Simulation summary

amorphous oxide with a metal composition of In:Ga:Zn = 1:4:1, O atom (neighbours Ga at 1.81 Å (which has 4 O), Zn at 1.92 Å (4 O), Ga at 1.97 Å (3 O); 3.49 Å from the defect) at an O vacancy with one H 3.1 Å away (charge -1; as H on metal; the missing O was bonded to 3 Ga; the metals nearest to the vacant site are Ga at 1.6 Å, Ga at 2.3 Å, Ga at 2.6 Å, Ga at 3.0 Å and Zn at 3.2 Å) by r2SCAN (remark: not checked against measurements; a learned potential made the glass; it may ionize in a larger cell; metals trap two of the electrons, and in HSE06 such forms are almost never as stable as charge +1; includes a lasting rearrangement of the glass; without the cell's charged background, about 0.2 eV higher per unit of positive charge; with the core hole its sign may differ) -> initial-state O 1s core-level shift (CLS) from the mean O binding energy in the defect-free film -0.08 eV, initial-state ΔBE(O 1s) vs. the same atom without the defect -0.51 eV
amorphous indium gallium oxide with an atomic In:Ga ratio of 1:2, O atom (bonded to 2 In and 1 Ga; 3.10 Å from the defect) at an O vacancy holding one H (charge +1; as H on metal; the missing O was bonded to 1 In and 2 Ga; nearest metals Ga at 1.7 Å, In at 2.0 Å, Ga at 2.6 Å, Ga at 3.3 Å and In at 3.4 Å) by r2SCAN (remark: not checked against measurements; a learned potential made the glass; without the cell's charged background, about 0.2 eV higher per unit of positive charge; with the core hole its sign may differ) -> initial-state O 1s core-level shift (CLS) from the mean O binding energy in the defect-free film 0.22 eV, initial-state ΔBE(O 1s) vs. the same atom without the defect 0.15 eV
Ga2O3 with an amorphous structure, O atom (neighbours Ga at 1.83 Å (which has 5 O), Ga at 1.89 Å (4 O), Ga at 1.94 Å (5 O); 3.16 Å from the defect) at an O vacancy holding one H (charge +1; as H on metal; the missing O was bonded to 3 Ga; nearest metals Ga at 1.7 Å, Ga at 2.1 Å, Ga at 2.3 Å, Ga at 3.3 Å and Ga at 3.3 Å) by r2SCAN (remark: not checked against measurements; a learned potential made the glass; without the cell's charged background, about 0.2 eV higher per unit of positive charge; with the core hole its sign may differ) -> initial-state O 1s core-level shift (CLS) from the mean O binding energy in the defect-free film -0.28 eV, initial-state ΔBE(O 1s) vs. the same atom without the defect -0.77 eV
amorphous indium gallium oxide with an atomic In:Ga ratio of 1:5, O atom (bonded to 3 Ga; 3.62 Å from the defect) at an O vacancy holding two H (charge +2; as one H on metal and a hydroxyl; the missing O was bonded to 1 In and 2 Ga; nearest metals Ga at 1.8 Å, Ga at 1.9 Å, In at 2.5 Å, Ga at 3.2 Å and Ga at 3.6 Å) by r2SCAN (remark: not checked against measurements; a learned potential made the glass; without the cell's charged background, about 0.2 eV higher per unit of positive charge; with the core hole its sign may differ) -> initial-state O 1s core-level shift (CLS) from the mean O binding energy in the defect-free film 0.41 eV, initial-state ΔBE(O 1s) vs. the same atom without the defect 0.23 eV
amorphous oxide with a metal composition of In:Ga:Zn = 1:3:2, O atom (bonded to 1 In, 2 Ga and 1 Zn; 3.93 Å from the defect) at interstitial H (charge -1; as H on metal; nearest metals Ga at 1.6 Å, Zn at 1.8 Å, Ga at 3.1 Å, In at 3.2 Å and Ga at 3.3 Å) by r2SCAN (remark: not checked against measurements; a learned potential made the glass; usually not the lowest form at this charge; without the cell's charged background, about 0.2 eV higher per unit of positive charge; with the core hole its sign may differ) -> initial-state O 1s core-level shift (CLS) from the mean O binding energy in the defect-free film -0.17 eV, initial-state ΔBE(O 1s) vs. the same atom without the defect -0.13 eV
amorphous gallium zinc oxide with an atomic Ga:Zn ratio of 1:2, O atom (bonded to 1 Ga and 2 Zn; 3.13 Å from the defect) at an O vacancy (charge +2; the missing O was bonded to 1 Ga and 2 Zn; nearest metals Zn at 1.7 Å, Ga at 2.6 Å, Zn at 3.1 Å, Zn at 3.2 Å and Ga at 3.3 Å) by r2SCAN (remark: not checked against measurements; a learned potential made the glass; without the cell's charged background, about 0.2 eV higher per unit of positive charge; with the core hole its sign may differ) -> initial-state O 1s core-level shift (CLS) from the mean O binding energy in the defect-free film -0.31 eV, initial-state ΔBE(O 1s) vs. the same atom without the defect -0.01 eV
amorphous gallium zinc oxide with an atomic Ga:Zn ratio of 5:1, O atom (bonded to 3 Ga; 3.03 Å from the defect) at interstitial H (charge -1; as a hydroxyl; nearest metals Ga at 2.4 Å, Ga at 2.5 Å, Ga at 2.6 Å, Ga at 3.1 Å and Ga at 3.2 Å) by r2SCAN (remark: not checked against measurements; a learned potential made the glass; metals trap two of the electrons; includes a lasting rearrangement of the glass; without the cell's charged background, about 0.2 eV higher per unit of positive charge; with the core hole its sign may differ) -> initial-state O 1s core-level shift (CLS) from the mean O binding energy in the defect-free film 0.10 eV, initial-state ΔBE(O 1s) vs. the same atom without the defect 0.20 eV
amorphous In-Ga-Zn oxide (In:Ga:Zn = 1:1:2), O atom (bonded to 1 In and 1 Ga; to 2 In and 1 Ga without the defect; 1.67 Å from the defect) at interstitial H (charge -1; as a hydroxyl; nearest metals Ga at 2.3 Å, Zn at 2.4 Å, In at 3.0 Å, Ga at 3.1 Å and In at 3.1 Å) by r2SCAN (remark: not checked against measurements; a learned potential made the glass; it may ionize in a larger cell; metals trap two of the electrons, and in HSE06 such forms are almost never as stable as charge +1; without the cell's charged background, about 0.2 eV higher per unit of positive charge; with the core hole its sign may differ) -> initial-state O 1s core-level shift (CLS) from the mean O binding energy in the defect-free film -0.57 eV, initial-state ΔBE(O 1s) vs. the same atom without the defect -0.63 eV
amorphous In-Ga-Zn oxide (In:Ga:Zn = 1:3:6), O atom (bonded to 1 Ga and 2 Zn; to 1 Ga and 3 Zn without the defect; 2.49 Å from the defect) at an O vacancy (charge +2; the missing O was bonded to 1 Ga and 3 Zn; nearest metals Zn at 2.0 Å, Zn at 2.5 Å, Zn at 2.8 Å, Zn at 2.8 Å and Ga at 3.0 Å) by r2SCAN (remark: not checked against measurements; a learned potential made the glass; includes a lasting rearrangement of the glass; without the cell's charged background, about 0.2 eV higher per unit of positive charge; with the core hole its sign may differ) -> initial-state O 1s core-level shift (CLS) from the mean O binding energy in the defect-free film 0.06 eV, initial-state ΔBE(O 1s) vs. the same atom without the defect 0.00 eV
amorphous oxide with a metal composition of In:Ga:Zn = 2:3:1, O atom (bonded to 2 In and 2 Ga; 1.92 Å from the defect) at an O vacancy with one H 6.0 Å away (charge -1; as H on metal; the missing O was bonded to 1 In and 2 Ga; the metals nearest to the vacant site are In at 2.0 Å, Zn at 2.3 Å, Ga at 2.5 Å, Ga at 3.0 Å and In at 3.1 Å) by r2SCAN (remark: not checked against measurements; a learned potential made the glass; it may ionize in a larger cell; metals trap two of the electrons, and in HSE06 such forms are almost never as stable as charge +1; without the cell's charged background, about 0.2 eV higher per unit of positive charge; with the core hole its sign may differ) -> initial-state O 1s core-level shift (CLS) from the mean O binding energy in the defect-free film -0.21 eV, initial-state ΔBE(O 1s) vs. the same atom without the defect -0.47 eV
amorphous oxide with a metal composition of In:Ga:Zn = 2:1:3, O atom (bonded to 1 In, 1 Ga and 1 Zn; 2.93 Å from the defect) at interstitial H (charge -1; as H on metal; nearest metals Zn at 1.6 Å, Zn at 1.7 Å, Ga at 2.5 Å, Zn at 2.5 Å and Ga at 3.0 Å) by r2SCAN (remark: not checked against measurements; a learned potential made the glass; usually not the lowest form at this charge; without the cell's charged background, about 0.2 eV higher per unit of positive charge; with the core hole its sign may differ) -> initial-state O 1s core-level shift (CLS) from the mean O binding energy in the defect-free film -0.17 eV, initial-state ΔBE(O 1s) vs. the same atom without the defect 0.01 eV
amorphous oxide with a metal composition of In:Ga:Zn = 1:2:1, O atom (bonded to 1 In, 1 Ga and 1 Zn; 3.10 Å from the defect) at interstitial H (charge -1; as a hydroxyl; nearest metals Zn at 2.5 Å, Ga at 2.5 Å, Ga at 2.6 Å, Zn at 2.9 Å and Ga at 3.1 Å) by r2SCAN (remark: not checked against measurements; a learned potential made the glass; it may ionize in a larger cell; metals trap two of the electrons, and in HSE06 such forms are almost never as stable as charge +1; includes a lasting rearrangement of the glass; without the cell's charged background, about 0.2 eV higher per unit of positive charge; with the core hole its sign may differ) -> initial-state O 1s core-level shift (CLS) from the mean O binding energy in the defect-free film -0.52 eV, initial-state ΔBE(O 1s) vs. the same atom without the defect -0.33 eV
amorphous indium gallium oxide with an atomic In:Ga ratio of 1:1, O atom (bonded to 1 In and 2 Ga; 3.45 Å from the defect) at an O vacancy holding one H (charge +1; as H on metal; the missing O was bonded to 1 In and 2 Ga; nearest metals Ga at 1.6 Å, In at 2.1 Å, Ga at 2.1 Å, In at 3.5 Å and Ga at 3.7 Å) by r2SCAN (remark: not checked against measurements; a learned potential made the glass; without the cell's charged background, about 0.2 eV higher per unit of positive charge; with the core hole its sign may differ) -> initial-state O 1s core-level shift (CLS) from the mean O binding energy in the defect-free film 0.33 eV, initial-state ΔBE(O 1s) vs. the same atom without the defect 0.03 eV
amorphous indium zinc oxide with an atomic In:Zn ratio of 1:5, O atom (bonded to 3 Zn; to 4 Zn without the defect; 2.97 Å from the defect) at an O vacancy holding two H (charge 0; as two H on metals; the missing O was bonded to 4 Zn; nearest metals Zn at 1.7 Å, Zn at 2.0 Å, Zn at 2.1 Å, Zn at 2.6 Å and In at 3.1 Å) by r2SCAN (remark: not checked against measurements; a learned potential made the glass; with the core hole its sign may differ) -> initial-state O 1s core-level shift (CLS) from the mean O binding energy in the defect-free film -0.61 eV, initial-state ΔBE(O 1s) vs. the same atom without the defect -0.12 eV
amorphous In-Ga-Zn oxide (In:Ga:Zn = 4:1:1), O atom (bonded to 3 In; 2.45 Å from the defect) at an O vacancy holding one H (charge -1; as H on metal; the missing O was bonded to 3 In; nearest metals In at 1.4 Å, In at 2.2 Å, In at 2.6 Å, In at 3.6 Å and Ga at 3.8 Å) by r2SCAN (remark: not checked against measurements; a learned potential made the glass; metals trap two of the electrons, and in HSE06 such forms are almost never as stable as charge +1; includes a lasting rearrangement of the glass; without the cell's charged background, about 0.2 eV higher per unit of positive charge; with the core hole its sign may differ) -> initial-state O 1s core-level shift (CLS) from the mean O binding energy in the defect-free film -0.88 eV, initial-state ΔBE(O 1s) vs. the same atom without the defect -0.31 eV
amorphous indium zinc oxide with an atomic In:Zn ratio of 2:1, O atom (bonded to 3 In and 1 Zn; 3.92 Å from the defect) at an O vacancy holding two H (charge 0; as two H on metals; the missing O was bonded to 4 In; nearest metals In at 2.1 Å, In at 2.3 Å, In at 2.4 Å, In at 2.8 Å and Zn at 3.7 Å) by r2SCAN (remark: not checked against measurements; a learned potential made the glass; with the core hole its sign may differ) -> initial-state O 1s core-level shift (CLS) from the mean O binding energy in the defect-free film -0.41 eV, initial-state ΔBE(O 1s) vs. the same atom without the defect 0.09 eV
amorphous In-Ga-Zn oxide (In:Ga:Zn = 5:1:6), O atom (bonded to 3 In and 1 Zn; 3.45 Å from the defect) at interstitial H (charge +1; as a hydroxyl; nearest metals In at 2.6 Å, Zn at 2.7 Å, In at 2.8 Å, In at 2.8 Å and Ga at 2.9 Å) by r2SCAN (remark: not checked against measurements; a learned potential made the glass; without the cell's charged background, about 0.2 eV higher per unit of positive charge; with the core hole its sign may differ) -> initial-state O 1s core-level shift (CLS) from the mean O binding energy in the defect-free film 0.55 eV, initial-state ΔBE(O 1s) vs. the same atom without the defect 0.58 eV
amorphous indium zinc oxide with an atomic In:Zn ratio of 1:3, O atom (neighbours Zn at 1.96 Å (which has 4 O), Zn at 2.01 Å (4 O), Zn at 2.12 Å (5 O), In at 2.13 Å (5 O)), quenched, defect-free, sample ID 7 by r2SCAN (remark: not checked against measurements; a learned potential made the glass) -> initial-state O 1s core-level shift (CLS) from the mean O binding energy in the defect-free film 0.48 eV
amorphous oxide with a metal composition of In:Ga:Zn = 2:1:2, O atom (bonded to 2 In, 1 Ga and 1 Zn; to 2 In and 1 Ga without the defect; 2.00 Å from the defect) at an O vacancy (charge +2; the missing O was bonded to 2 In, 1 Ga and 1 Zn; nearest metals Ga at 1.6 Å, Zn at 2.1 Å, In at 2.6 Å, In at 2.8 Å and Zn at 3.4 Å) by r2SCAN (remark: not checked against measurements; a learned potential made the glass; without the cell's charged background, about 0.2 eV higher per unit of positive charge; with the core hole its sign may differ) -> initial-state O 1s core-level shift (CLS) from the mean O binding energy in the defect-free film 0.50 eV, initial-state ΔBE(O 1s) vs. the same atom without the defect 0.49 eV
amorphous indium zinc oxide with an atomic In:Zn ratio of 1:2, O atom (bonded to 4 Zn; 3.54 Å from the defect) at an O vacancy (charge +2; the missing O was bonded to 3 Zn; nearest metals Zn at 2.1 Å, Zn at 2.2 Å, Zn at 2.8 Å, Zn at 2.8 Å and Zn at 3.2 Å) by r2SCAN (remark: not checked against measurements; a learned potential made the glass; without the cell's charged background, about 0.2 eV higher per unit of positive charge; with the core hole its sign may differ) -> initial-state O 1s core-level shift (CLS) from the mean O binding energy in the defect-free film -0.35 eV, initial-state ΔBE(O 1s) vs. the same atom without the defect -0.25 eV
amorphous oxide with a metal composition of In:Ga:Zn = 5:1:3, O vacancy (charge 0) by r2SCAN (remark: not checked against measurements; a learned potential made the glass; with the core hole its sign may differ; some sites may ionize in a larger cell; some sites aren't minima in HSE06) -> defect-induced change in the average initial-state 1s binding energy of the same oxygen atoms within 4 Å of the defect (mean across 21 sites) 0.01 eV, defect-induced change in the average initial-state 1s binding energy of the same oxygen atoms within 4 Å of the defect (minimum across 21 sites) -0.15 eV, initial-state O 1s core-electron binding energy shift (ΔCEBE) from the same atoms in the defect-free host, averaged over O within 4 Å of the defect, maximum of 21 sites sampled 0.13 eV, 1σ dispersion of the initial-state O 1s binding energy shift among 21 sites, averaged per site over O within 4 Å of the defect, relative to the same atoms without the defect 0.07 eV
amorphous gallium zinc oxide with an atomic Ga:Zn ratio of 1:1, O atom (bonded to 2 Ga and 1 Zn; 3.10 Å from the defect) at interstitial H (charge +1; as a hydroxyl; nearest metals Ga at 2.3 Å, Ga at 2.3 Å, Zn at 2.4 Å, Ga at 2.7 Å and Zn at 3.0 Å) by r2SCAN (remark: not checked against measurements; a learned potential made the glass; includes a lasting rearrangement of the glass; without the cell's charged background, about 0.2 eV higher per unit of positive charge; with the core hole its sign may differ) -> initial-state O 1s core-level shift (CLS) from the mean O binding energy in the defect-free film -0.29 eV, initial-state ΔBE(O 1s) vs. the same atom without the defect -0.16 eV
amorphous oxide with a metal composition of In:Ga:Zn = 3:1:2, O atom (bonded to 3 In and 1 Zn; 3.89 Å from the defect) at interstitial H (charge -1; as H on metal; nearest metals Zn at 1.7 Å, In at 1.8 Å, In at 2.8 Å, In at 2.8 Å and Ga at 3.4 Å) by r2SCAN (remark: not checked against measurements; a learned potential made the glass; usually not the lowest form at this charge; without the cell's charged background, about 0.2 eV higher per unit of positive charge; with the core hole its sign may differ) -> initial-state O 1s core-level shift (CLS) from the mean O binding energy in the defect-free film -0.07 eV, initial-state ΔBE(O 1s) vs. the same atom without the defect 0.16 eV
a-InGaZnO4 model prepared by cooling at 3 K/ps, O atom (bonded to 2 In, 1 Ga and 1 Zn; 3.72 Å from the defect) at interstitial H (charge +1; as a hydroxyl; nearest metals Ga at 2.4 Å, Zn at 2.5 Å, In at 2.9 Å, Zn at 3.0 Å and Ga at 3.3 Å) by r2SCAN (remark: not checked against measurements; a learned potential made the glass; without the cell's charged background, about 0.2 eV higher per unit of positive charge; with the core hole its sign may differ) -> initial-state O 1s core-level shift (CLS) from the mean O binding energy in the defect-free film -0.01 eV, initial-state ΔBE(O 1s) vs. the same atom without the defect -0.15 eV
amorphous indium zinc oxide with an atomic In:Zn ratio of 5:1, O atom (bonded to 4 In; to 3 In without the defect; 3.90 Å from the defect) at an O vacancy (charge +2; the missing O was bonded to 3 In and 1 Zn; nearest metals Zn at 1.3 Å, In at 2.3 Å, In at 2.4 Å, In at 2.9 Å and Zn at 3.2 Å) by r2SCAN (remark: not checked against measurements; a learned potential made the glass; includes a lasting rearrangement of the glass; without the cell's charged background, about 0.2 eV higher per unit of positive charge; with the core hole its sign may differ) -> initial-state O 1s core-level shift (CLS) from the mean O binding energy in the defect-free film 0.26 eV, initial-state ΔBE(O 1s) vs. the same atom without the defect 0.13 eV
amorphous oxide with a metal composition of In:Ga:Zn = 3:2:1, O atom (bonded to 4 In; 3.20 Å from the defect) at an O vacancy holding two H (charge +2; as one H on metal and a hydroxyl; the missing O was bonded to 2 In and 1 Ga; nearest metals In at 2.0 Å, In at 2.1 Å, Ga at 2.8 Å, Ga at 3.0 Å and Ga at 3.4 Å) by r2SCAN (remark: not checked against measurements; a learned potential made the glass; without the cell's charged background, about 0.2 eV higher per unit of positive charge; with the core hole its sign may differ) -> initial-state O 1s core-level shift (CLS) from the mean O binding energy in the defect-free film 0.10 eV, initial-state ΔBE(O 1s) vs. the same atom without the defect 0.11 eV
amorphous In-Ga-Zn oxide (In:Ga:Zn = 3:1:1), O atom (bonded to 1 In and 2 Ga; 3.02 Å from the defect) at an O vacancy with one H 2.9 Å away (charge -1; as H on metal; the missing O was bonded to 2 In, 1 Ga and 1 Zn; the metals nearest to the vacant site are In at 1.4 Å, Ga at 1.7 Å, In at 2.5 Å, Zn at 2.5 Å and In at 3.6 Å) by r2SCAN (remark: not checked against measurements; a learned potential made the glass; metals trap two of the electrons, and in HSE06 such forms are almost never as stable as charge +1; without the cell's charged background, about 0.2 eV higher per unit of positive charge; with the core hole its sign may differ) -> initial-state O 1s core-level shift (CLS) from the mean O binding energy in the defect-free film 0.08 eV, initial-state ΔBE(O 1s) vs. the same atom without the defect -0.09 eV
amorphous indium zinc oxide with an atomic In:Zn ratio of 1:1, O atom (bonded to 2 In and 2 Zn; 2.78 Å from the defect) at interstitial H (charge -1; as H on metal; nearest metals Zn at 1.6 Å, In at 1.9 Å, Zn at 2.2 Å, In at 3.2 Å and In at 3.2 Å) by r2SCAN (remark: not checked against measurements; a learned potential made the glass; usually not the lowest form at this charge; without the cell's charged background, about 0.2 eV higher per unit of positive charge; with the core hole its sign may differ) -> initial-state O 1s core-level shift (CLS) from the mean O binding energy in the defect-free film 0.25 eV, initial-state ΔBE(O 1s) vs. the same atom without the defect -0.23 eV
amorphous Ga-Zn oxide (Ga:Zn = 2:1), O atom (bonded to 2 Ga and 1 Zn; 2.81 Å from the defect) at an O vacancy (charge +2; the missing O was bonded to 3 Ga and 1 Zn; nearest metals Ga at 2.4 Å, Ga at 2.4 Å, Ga at 2.5 Å, Zn at 2.7 Å and Zn at 3.0 Å) by r2SCAN (remark: not checked against measurements; a learned potential made the glass; includes a lasting rearrangement of the glass; without the cell's charged background, about 0.2 eV higher per unit of positive charge; with the core hole its sign may differ) -> initial-state O 1s core-level shift (CLS) from the mean O binding energy in the defect-free film -0.03 eV, initial-state ΔBE(O 1s) vs. the same atom without the defect 0.22 eV